ScZr2Ni in Cmcm, No. 63 was studied in DFT (r2SCAN), where its spin polarisation of the current, negative for the minority spin equals 0.00 %, its lowest plasma frequency of any direction equals 2.52 eV, its highest plasma frequency of any direction equals 3.15 eV, its resistivity times mean free path equals 16.5 10⁻¹⁶ Ω m², its resistivity times mean free path, along the best axis equals 13.1 10⁻¹⁶ Ω m² and its resistivity times mean free path, along the worst axis equals 20.7 10⁻¹⁶ Ω m².
Ti3In2 in R-3m, No. 166 was studied in DFT (r2SCAN), where its spin polarisation of the current, negative for the minority spin equals 0.00 %, its lowest plasma frequency of any direction equals 1.85 eV, its highest plasma frequency of any direction equals 1.95 eV, its resistivity times mean free path equals 36.5 10⁻¹⁶ Ω m², its resistivity times mean free path, along the best axis equals 34.4 10⁻¹⁶ Ω m² and its resistivity times mean free path, along the worst axis equals 37.6 10⁻¹⁶ Ω m².
Within DFT (r2SCAN), KCu4As2 in R-3m, No. 166 is found to have a spin polarisation of the current, negative for the minority spin of 0.00 %, a lowest plasma frequency of any direction of 0.43 eV, a highest plasma frequency of any direction of 4.82 eV, a resistivity times mean free path of 21.1 10⁻¹⁶ Ω m², a resistivity times mean free path, along the best axis of 14.2 10⁻¹⁶ Ω m² and a root-mean-square Fermi velocity of 6.14 10⁵ m/s.
YHf3N4 in Cmmm, No. 65 was studied in DFT (r2SCAN), where its spin polarisation of the current, negative for the minority spin equals 0.00 %, its lowest plasma frequency of any direction equals 6.97 eV, its highest plasma frequency of any direction equals 7.44 eV, its resistivity times mean free path equals 9.5 10⁻¹⁶ Ω m², its resistivity times mean free path, along the best axis equals 9.0 10⁻¹⁶ Ω m² and its resistivity times mean free path, along the worst axis equals 10.0 10⁻¹⁶ Ω m².
Within DFT (r2SCAN), Er2Ni2Sn in P4/mbm is found to have a spin polarisation of the current, negative for the minority spin of 0.00 %, a lowest plasma frequency of any direction of 3.39 eV, a highest plasma frequency of any direction of 5.45 eV, a resistivity times mean free path of 14.7 10⁻¹⁶ Ω m², a resistivity times mean free path, along the best axis of 9.8 10⁻¹⁶ Ω m² and a resistivity times mean free path, along the worst axis of 19.7 10⁻¹⁶ Ω m².
Within DFT (r2SCAN), ZrTi2C in Cmmm, No. 65 is found to have a spin polarisation of the current, negative for the minority spin of 0.00 %, a lowest plasma frequency of any direction of 3.08 eV, a highest plasma frequency of any direction of 4.40 eV, a resistivity times mean free path of 12.0 10⁻¹⁶ Ω m², a resistivity times mean free path, along the best axis of 9.6 10⁻¹⁶ Ω m² and a resistivity times mean free path, along the worst axis of 16.3 10⁻¹⁶ Ω m².
Within DFT (r2SCAN), LiSb2Te4 in R-3m, No. 166 is found to have a spin polarisation of the current, negative for the minority spin of 0.00 %, a lowest plasma frequency of any direction of 2.84 eV, a highest plasma frequency of any direction of 3.43 eV, a resistivity times mean free path of 26.8 10⁻¹⁶ Ω m², a resistivity times mean free path, along the best axis of 24.4 10⁻¹⁶ Ω m² and a resistivity times mean free path, along the worst axis of 33.3 10⁻¹⁶ Ω m².
AgAuZn2 in Fm-3m, No. 225 was studied in DFT (r2SCAN), where its spin polarisation of the current, negative for the minority spin equals 0.00 %, its lowest plasma frequency of any direction equals 9.28 eV, its highest plasma frequency of any direction equals 9.28 eV, its resistivity times mean free path equals 8.5 10⁻¹⁶ Ω m², its resistivity times mean free path, along the best axis equals 8.5 10⁻¹⁶ Ω m² and its resistivity times mean free path, along the worst axis equals 8.5 10⁻¹⁶ Ω m².
Within DFT (r2SCAN), HfTi2Sn in Cmcm, No. 63 is found to have a spin polarisation of the current, negative for the minority spin of 0.00 %, a lowest plasma frequency of any direction of 1.14 eV, a highest plasma frequency of any direction of 1.81 eV, a resistivity times mean free path of 47.6 10⁻¹⁶ Ω m², a resistivity times mean free path, along the best axis of 36.5 10⁻¹⁶ Ω m² and a resistivity times mean free path, along the worst axis of 76.2 10⁻¹⁶ Ω m².
Within DFT (r2SCAN), Nb4Ni3 in P6/mmm, No. 191 is found to have a spin polarisation of the current, negative for the minority spin of 0.00 %, a lowest plasma frequency of any direction of 3.32 eV, a highest plasma frequency of any direction of 6.02 eV, a resistivity times mean free path of 10.7 10⁻¹⁶ Ω m², a resistivity times mean free path, along the best axis of 6.6 10⁻¹⁶ Ω m² and a resistivity times mean free path, along the worst axis of 15.6 10⁻¹⁶ Ω m².
AlB in R3m was studied in DFT (r2SCAN), where its spin polarisation of the current, negative for the minority spin equals 0.00 %, its lowest plasma frequency of any direction equals 7.98 eV, its highest plasma frequency of any direction equals 9.28 eV, its resistivity times mean free path equals 9.6 10⁻¹⁶ Ω m², its resistivity times mean free path, along the best axis equals 8.0 10⁻¹⁶ Ω m² and its resistivity times mean free path, along the worst axis equals 10.7 10⁻¹⁶ Ω m².
Within DFT (r2SCAN), ScTi3N4 in Cmmm, No. 65 is found to have a spin polarisation of the current, negative for the minority spin of 0.00 %, a lowest plasma frequency of any direction of 5.92 eV, a highest plasma frequency of any direction of 6.03 eV, a resistivity times mean free path of 8.6 10⁻¹⁶ Ω m², a resistivity times mean free path, along the best axis of 8.5 10⁻¹⁶ Ω m² and a resistivity times mean free path, along the worst axis of 8.7 10⁻¹⁶ Ω m².
Within DFT (r2SCAN), Co5Ga in P-62m, No. 189 is found to have a spin polarisation of the current, negative for the minority spin of 82 %, a lowest plasma frequency of any direction of 5.45 eV, a highest plasma frequency of any direction of 5.76 eV, a resistivity times mean free path of 11.6 10⁻¹⁶ Ω m², a resistivity times mean free path, along the best axis of 11.6 10⁻¹⁶ Ω m² and a resistivity times mean free path, along the worst axis of 11.6 10⁻¹⁶ Ω m².
TlPb4Se5 in I4/mmm, No. 139 was studied in DFT (r2SCAN), where its spin polarisation of the current, negative for the minority spin equals 0.00 %, its lowest plasma frequency of any direction equals 1.19 eV, its highest plasma frequency of any direction equals 2.82 eV, its resistivity times mean free path equals 54.8 10⁻¹⁶ Ω m², its resistivity times mean free path, along the best axis equals 40.0 10⁻¹⁶ Ω m² and its resistivity times mean free path, along the worst axis equals 210.6 10⁻¹⁶ Ω m².
Within DFT (r2SCAN), Ca2Cu in Pnma, No. 62 is found to have a spin polarisation of the current, negative for the minority spin of 0.00 %, a lowest plasma frequency of any direction of 3.03 eV, a highest plasma frequency of any direction of 3.56 eV, a resistivity times mean free path of 20.4 10⁻¹⁶ Ω m², a resistivity times mean free path, along the best axis of 18.6 10⁻¹⁶ Ω m² and a resistivity times mean free path, along the worst axis of 24.0 10⁻¹⁶ Ω m².
Within DFT (r2SCAN), BaMg4Pd in Pmma, No. 51 is found to have a spin polarisation of the current, negative for the minority spin of 0.00 %, a lowest plasma frequency of any direction of 2.94 eV, a highest plasma frequency of any direction of 4.52 eV, a resistivity times mean free path of 17.8 10⁻¹⁶ Ω m², a resistivity times mean free path, along the best axis of 14.9 10⁻¹⁶ Ω m² and a resistivity times mean free path, along the worst axis of 28.0 10⁻¹⁶ Ω m².
Ti2NbO6 in P4_2/mnm, No. 136 was studied in r2SCAN+rVV10, where its spin polarisation of the current, negative for the minority spin equals 99 %, its root-mean-square Fermi velocity equals 2.95 10⁵ m/s, its lowest plasma frequency of any direction equals 2.54 eV, its resistivity times mean free path equals 22.3 10⁻¹⁶ Ω m², its resistivity times mean free path, along the best axis equals 18.4 10⁻¹⁶ Ω m² and its resistivity times mean free path, along the worst axis equals 25.0 10⁻¹⁶ Ω m².
Within DFT (r2SCAN), Ba4AlSi3 in Pmm2, No. 25 is found to have a spin polarisation of the current, negative for the minority spin of 0.00 %, a lowest plasma frequency of any direction of 0.51 eV, a highest plasma frequency of any direction of 2.41 eV, a resistivity times mean free path of 69.4 10⁻¹⁶ Ω m², a resistivity times mean free path, along the best axis of 39.2 10⁻¹⁶ Ω m² and a resistivity times mean free path, along the worst axis of 316.9 10⁻¹⁶ Ω m².
Within DFT (r2SCAN), LiNb2Ru3 in P-3m1, No. 164 is found to have a spin polarisation of the current, negative for the minority spin of 0.00 %, a lowest plasma frequency of any direction of 4.12 eV, a highest plasma frequency of any direction of 5.66 eV, a resistivity times mean free path of 16.6 10⁻¹⁶ Ω m², a resistivity times mean free path, along the best axis of 11.0 10⁻¹⁶ Ω m² and a resistivity times mean free path, along the worst axis of 22.1 10⁻¹⁶ Ω m².
gamma2-AuZn3 was studied in DFT (r2SCAN), where its spin polarisation of the current, negative for the minority spin equals 0.00 %, its lowest plasma frequency of any direction equals 4.73 eV, its highest plasma frequency of any direction equals 4.73 eV, its resistivity times mean free path equals 17.1 10⁻¹⁶ Ω m², its resistivity times mean free path, along the best axis equals 17.1 10⁻¹⁶ Ω m² and its resistivity times mean free path, along the worst axis equals 17.1 10⁻¹⁶ Ω m².
Within DFT (r2SCAN), Rh2SnAs in P21/c is found to have a spin polarisation of the current, negative for the minority spin of 0.00 %, a lowest plasma frequency of any direction of 1.48 eV, a highest plasma frequency of any direction of 2.63 eV, a resistivity times mean free path of 54.0 10⁻¹⁶ Ω m², a resistivity times mean free path, along the best axis of 33.4 10⁻¹⁶ Ω m² and a resistivity times mean free path, along the worst axis of 86.0 10⁻¹⁶ Ω m².
Within DFT (r2SCAN), Pt2B in P6_3/mmc, No. 194 is found to have a spin polarisation of the current, negative for the minority spin of 0.00 %, a lowest plasma frequency of any direction of 5.59 eV, a highest plasma frequency of any direction of 6.15 eV, a resistivity times mean free path of 8.8 10⁻¹⁶ Ω m², a resistivity times mean free path, along the best axis of 8.2 10⁻¹⁶ Ω m² and a resistivity times mean free path, along the worst axis of 10.3 10⁻¹⁶ Ω m².
Zr4TcZn3 in P4/mmm, No. 123 was studied in DFT (r2SCAN), where its spin polarisation of the current, negative for the minority spin equals 0.00 %, its lowest plasma frequency of any direction equals 1.92 eV, its highest plasma frequency of any direction equals 3.33 eV, its resistivity times mean free path equals 21.9 10⁻¹⁶ Ω m², its resistivity times mean free path, along the best axis equals 17.6 10⁻¹⁶ Ω m² and its resistivity times mean free path, along the worst axis equals 43.5 10⁻¹⁶ Ω m².
Within DFT (r2SCAN), TaAu3 in I4/mmm is found to have a spin polarisation of the current, negative for the minority spin of 0.00 %, a lowest plasma frequency of any direction of 4.32 eV, a highest plasma frequency of any direction of 4.40 eV, a resistivity times mean free path of 15.9 10⁻¹⁶ Ω m², a resistivity times mean free path, along the best axis of 15.6 10⁻¹⁶ Ω m² and a resistivity times mean free path, along the worst axis of 16.0 10⁻¹⁶ Ω m².